First-principles data

## Al2Ni4SnY in R-3m
HSE results
remark: without LO-TO splitting
top optical phonon: 338 cm-1

## Ag5Si2Y2 in P4/mmm
GGA-PBEsol results
remark: without LO-TO splitting
top optical phonon: 443 cm-1

## SnGe3Se2Te2 in Pm
rev-vdW-DF2 results
remark: without LO-TO splitting
top optical phonon: 187 cm-1

## CuGa2NiZn4 in P4/mmm
GGA-PBEsol results
remark: without LO-TO splitting
top optical phonon: 239 cm-1

## Mg2MoN3 in C2/c
GGA-PBEsol results
remark: without LO-TO splitting
top optical phonon: 785 cm-1

## BaOSnSr2 in P4/mmm
GGA-PBEsol results
remark: without LO-TO splitting
top optical phonon: 247 cm-1

## GeLiNO in Pmmn
GGA-PBEsol results
remark: without LO-TO splitting
top optical phonon: 736 cm-1

## Al2Ga2NSb3 in C2
GGA-PBEsol results
remark: without LO-TO splitting
top optical phonon: 625 cm-1

## EuLiP in P63/mmc
PET-OMat-S (machine-learned potential) results
remark: without LO-TO splitting
top optical phonon: 441 cm-1

## C4H6O2Se2 in P-1, using the C4H6O2S2 cell parameters
PET-OMAD-S+D3(BJ) (machine-learned potential) results
remark: without LO-TO splitting
top optical phonon: 3084 cm-1

## Br3RbTi in P63/mmc
PET-OMat-S (machine-learned potential) results
remark: without LO-TO splitting
top optical phonon: 233 cm-1

## Ni4PtAl3 in P4/mmm
PET-OMat-S (machine-learned potential) results
remark: without LO-TO splitting
top optical phonon: 405 cm-1

## AlRh5Zn4 in P4/mmm
PET-OMAD-S (machine-learned potential) results
remark: without LO-TO splitting
top optical phonon: 337 cm-1

## GaB2As2Sb in Imm2
PET-OMat-S (machine-learned potential) results
remark: without LO-TO splitting
top optical phonon: 610 cm-1

## RbVN2 in Fd-3m
SG4 results
remark: without LO-TO splitting
top optical phonon: 1067 cm-1

## Pd2SbZr in P63/mmc
GGA-PBEsol results
remark: without LO-TO splitting
top optical phonon: 196 cm-1